How well do first-principles methods describe ZrW2 (Fd-3m)?

Density
- calculated, r²SCAN+rVV10: 13.82 g/cm³
- calculated, r²SCAN: 13.71 g/cm³
- calculated, GGA-PBEsol: 14 g/cm³
- calculated, GGA-PBE: 13.58 g/cm³
- lab: 14.31 g/cm³ (Cu2Mg type)

Band gap
- calculated, GGA-PBEsol: 0.00 eV
- calculated, r²SCAN: 0.00 eV
- calculated, LDA: 0.00 eV
- calculated, PW91+SOC: 0.00 eV
- calculated, AM05: 0.00 eV
- calculated, revPBE: 0.00 eV
- calculated, rev-vdW-DF2: 0.00 eV
- calculated, PW91: 0.00 eV
- calculated, PBE+rVV10L: 0.00 eV
- calculated, optB88-vdW: 0.00 eV
- calculated, r²SCAN+rVV10: 0.00 eV
- calculated, GGA-PBE: 0.00 eV
- calculated, SCAN: 0.00 eV
- calculated, vdW-DF: 0.00 eV
- lab: 0 eV (a metal, no gap)

Lattice constant a
- calculated, r²SCAN: 7.636 Å
- calculated, GGA-PBEsol: 7.579 Å
- calculated, GGA-PBE: 7.649 Å
- lab: 7.621 Å (C15)
- lab: 7.613 Å (C15)